First-principles data

## bond-breaking step that turns adsorbed CH3CH(CH3)NCHCH3 into adsorbed CH3CH(CH3)NCCH3 plus hydrogen adatom on Ni/Si-terminated NiSi(111)
RPBE//rev-vdW-DF2 results
reaction barrier measured from the adsorbed reactant: 0.51 eV
E_TS − E(gas-phase reactant): -0.23 eV

## amorphous GaZnO_x (Ga/Zn = 5/1), O vacancy holding one H (charge 0; as H on metal; the missing O was bonded to 3 Ga and 1 Zn; nearest metals Ga at 1.6 Å, Ga at 1.9 Å, Ga at 2.3 Å, Zn at 2.7 Å and Ga at 3.4 Å)
HSE results
remark: not checked against measurements; a learned potential made the glass
energy of charge state q minus the mean energy of states q−1 and q+1 (q is never stable when positive): 0.69 eV

## decomposition of adsorbed CNH to adsorbed NH and adsorbed atomic carbon on the Cu(111) surface
harmonic transition-state theory on optB88-vdW//rev-vdW-DF2 results
remark: the same calculation in rev-vdW-DF2 missed its lab check on barriers
log10 of the forward rate constant in s⁻¹ at 200 °C: -17.2
log10 of the forward rate constant in s⁻¹ at 300 °C: -12.3
log10 of the forward rate constant in s⁻¹ at 400 °C: -8.8
log10 of the reverse rate constant in s⁻¹ at 300 °C, per site at unit coverages: 6.6

## Nb solute at the Σ11 (332)/[1-10] symmetrical tilt grain boundary of bcc Mo, A = 0.93 nm² per solute
r²SCAN results
remark: only its sign was checked against measurements
Δ(2γ_int) per solute atom in the Rice-Wang model, solute at its most stable site on either fracture surface (negative = embrittling): 0.03 eV
change in work of separation per unit area (solute at its most stable site on either fracture surface): 0.01 J/m²

## gaseous SiF(NHMe), name: fluoro(methylamido)silicon
ωB97M-V//ωB97X-D3(BJ) results
remark: not checked against measurements
vertical ionisation energy (VIE): 9.54 eV
adiabatic ionization energy: 9.11 eV

## amorphous InGaZnO4 of low density (5.53 g/cm³), metal with a share of the trapped electrons at interstitial H (charge -1; with two electrons trapped on metals)
LAK ΔSCF on r2SCAN geometries results
remark: not checked against measurements; a learned potential made the glass; without the cell's charged background, about 0.2 eV higher per unit of positive charge; most sites may ionize in a larger cell; some sites include a lasting rearrangement of the glass; most sites are probably less stable than at charge +1
average Zn 2p binding energy shift for 8 sites occupied by Zn, with respect to the Zn average in the defect-free film: -0.27 eV
lowest shift in Zn 2p core-electron binding energy (ΔCEBE) among 8 zinc sites, measured from the zinc mean in the defect-free film: -0.62 eV
highest Zn 2p core-level shift among 8 Zn sites, relative to the mean Zn 2p binding energy of the defect-free film: -0.03 eV

## neutral loss of SiCl3 on electron ionization of gaseous In(SiCl3)Cl2 (products: InCl2⁺ + SiCl3 + 2 e⁻)
ωB97M-V//ωB97X-D3(BJ) results
remark: not checked against measurements
thermochemical reaction threshold ΔE(0 K): 10.66 eV

## aqueous-phase deprotonation reaction [Ru(NH3)4(H2O)2]²⁺ → [Ru(NH3)4(OH)(H2O)]⁺ + H⁺
PBE0-D3(BJ)/SMD//B3LYP-D4 with no outer waters and a literature proton hydration energy results
remark: the same calculation in ωB97M-V/SMD missed its lab check; the method's mean absolute error on like measurements is 4.1 log units
pKa value at 25 °C: 16.0

## Si(110)/SiO2 interface, Si dangling bond (backed by three Si, a centre of the Pb family) with added F near the interface, Si side of interface 2, d = 0.8 Å
HISS results
remark: one site in one model; the site was built around H, so may be tight; a lower structure may be missing; not checked against measurements
binding energy E_b referenced to an isolated F atom, positive for a bound state, with the defect charge unchanged at 0: 5.46 eV
E_bind (isolated F atom reference, E_F = E_VBM(Si), > 0 if bound): 5.22 eV
binding energy relative to an isolated F atom with the Fermi level at Si midgap (positive = bound): 5.46 eV
E_bind (isolated F atom reference, E_F = E_CBM(Si), > 0 if bound): 5.46 eV

## (0001) surface of wurtzite CoO bearing 5.7 bridging OH groups per square nanometre, representing cobalt native oxide, full inhibitor layer of butanethiol (bound by BuSH + OH* → C4H9S* + H2O), 1.40 nm² supercell, coverage of 5.7 molecules/nm²
r2SCAN+rVV10 results
highest occupied level of the slab relative to vacuum: -3.96 eV
LUMO energy of the slab relative to the vacuum level: -2.97 eV

## a free-standing (112) film of 8 cation layers cut from tetragonal (P42/nmc) HfO2, indexed on a 3.6 × 3.6 × 5.2 Å cell, with 1 × (3 O replaced by 2 N) on each face per 36 Å² cell
r2SCAN+rVV10 results
remark: not checked against measurements
parent bulk phase energy with the monoclinic (P21/c) bulk set to zero: 127.8 meV per cation

## the reaction SiHN(C(CH3)(NCH3))(CH3)* → SiN(C(CH3)(NCH3))(CH3)* + H* on Ru(10-11)
harmonic transition-state theory on RPBE//rev-vdW-DF2 results
remark: no saddle, as the path falls straight to the products
log10 of the forward rate constant in s⁻¹ at 200 °C: 8.2
log10 of the forward rate constant in s⁻¹ at 300 °C: 9.0
log10 of the forward rate constant in s⁻¹ at 400 °C: 9.7
log10 of the reverse rate constant in s⁻¹ at 300 °C, per site at unit coverages: 4.8

## BF3 on Rh(211)
rev-vdW-DF2 results
change in zero-point vibrational energy (ZPVE) upon adsorption: 0.01 eV
net adsorbate charge (Bader partitioning of the electron density): -0.07 e
adsorption-induced work function change at a coverage of one adsorbate per 1.07 nm²: -0.11 eV
maximum harmonic vibrational wavenumber of the adsorbate: 1399 cm⁻¹

## third transition state in the aqueous cleavage of the Si-N bond of Si(NH2)3-NHBH2 (a cluster model of SiBN) by acid hydrolysis with H3O⁺, 3 further explicit waters, etchant at 1 mol/L, associative path; at this point: Si-O forms and 2 H transfers
B3LYP-D4/C-PCM results
distance between the central Si and the leaving N: 1.811 angstrom
imaginary frequency (absolute value): 1031 cm⁻¹
length of the forming Si–O bond: 1.959 angstrom
entering group–reaction centre–leaving group angle: 172 degrees

## amorphous SiO2 slab bearing 4.1 OH per square nanometer of surface, band of the C-H stretch of CH3 bonded to N (2 modes per cell) at the reacting site before the step O-H* + O-SiMe2(NMe2)* → (O)2SiMe2* + HNMe2 (earlier: SiMe2(NMe2)2 binds at O-H and loses NMe2 as HNMe2), A_cell = 1.5 nm²
r2SCAN+rVV10 results
remark: such values missed their lab check in r2SCAN+rVV10; one small patch, and a learned potential made the glass
harmonic wavenumber of the lowest mode in the band: 3046 cm⁻¹
ω_harm (highest mode of the band): 3056 cm⁻¹

## wurtzite cadmium(II) selenide (P63mc), boron at an interstitial site
HSE06 + a hydrogenic model with r2SCAN's band mass results
remark: a lower state may be missing; spin-orbit coupling matters here, and is left out; this method missed its lab check
trap level E_t − E_v (0/+1): 1.57 eV
trap depth E_c − E_t (0/+1): 0.02 eV